Simulation summary

formula  space group  case  method  calculated band gap [eV]
SrPb (010) surface  Cmcm  12.2 Å film  DFT (PBEsol)  0.00
tetragonal Mn2As (001) surface  P4/nmm  12.6 Å film  DFT (PBEsol)  0.00